Calculated properties

r²SCAN+rVV10 gives CsCuAl₃Si [P4/nmm, #129] a mean surface energy of the equilibrium shape of 0.28 J/m², a share of the equilibrium shape on its main form of face of 79 % and an elongation of the equilibrium shape of 1.
r²SCAN+rVV10 gives zirconium silicon selenide [I4/mmm, #139] a mean surface energy of the equilibrium shape of 0.78 J/m², a share of the equilibrium shape on its main form of face of 64 %, a flatness of the equilibrium shape of 3.59, an elongation of the equilibrium shape of 1, a sphericity of the equilibrium shape of 0.70 and a formation energy of a 5 nm particle of -1.048 eV per atom.
r²SCAN+rVV10 predicts that CsNb₃SnSb₄ [P6/mmm, #191] has a mean surface energy of the equilibrium shape of 0.52 J/m², a share of the equilibrium shape on its main form of face of 57 %, a flatness of the equilibrium shape of 3.46, an elongation of the equilibrium shape of 1, a sphericity of the equilibrium shape of 0.73 and a formation energy of a 5 nm particle of -0.219 eV per atom.
r²SCAN gives Na₆CrO₄(O₂)₂ [P2₁/m, #11] a mean surface energy of the equilibrium shape of 0.37 J/m², a share of the equilibrium shape on its main form of face of 31 %, a flatness of the equilibrium shape of 1.32, an elongation of the equilibrium shape of 1.03 and a formation energy of a 5 nm particle of -1.511 eV per atom.
r²SCAN gives Pd₆S [P-3m1, #164] a mean surface energy of the equilibrium shape of 0.88 J/m², a share of the equilibrium shape on its main form of face of 45 %, a flatness of the equilibrium shape of 1.78 and an elongation of the equilibrium shape of 1.
r²SCAN predicts that PbZnO₂ [P6₃mc, #186] has a mean surface energy of the equilibrium shape of 0.39 J/m², a flatness of the equilibrium shape of 1 and a formation energy of a 5 nm particle of -1.334 eV per atom.